DFT results

CaAlSi (space group I41md), (100) surface, 12.6 Å film
functional: PBEsol
work function φ: 3.7 eV

rhombohedral molybdenum cobalt nickel silicide Mo₂CoNiSi₂(112̄0) surface (space group #160), 7.7 Å film
functional: PBEsol
work function φ: 4.8 eV

monoclinic LaCoAl intermetallic (space group #12), (010) face, 4.4 Å film
functional: WC
work function φ: 1.7 eV

WVS4 (space group Pmma), sheet, 2 layers
functional: r²SCAN
work function φ: 6.0 eV

tetragonal Mg₅NiZn₄ intermetallic (space group #123), (110) face, 4.5 Å film
functional: PBEsol
remark: doubtful: the cells may differ in a second way, such as a distortion that only some of them made, so their differences needn't come from the stated change
work function φ: 3.7 eV

orthorhombic Zr₂BN(001) surface (space group #63), 12.7 Å film
functional: PBEsol
work function φ: 3.3 eV

tetragonal HfRuPdGa intermetallic (space group #119), (100) face, 4.2 Å film
functional: HSE06
work function φ: 4.1 eV

L12 Fe₃Pt(311) surface (space group #221), 4.4 Å film
functional: PBEsol
work function φ: 4.8 eV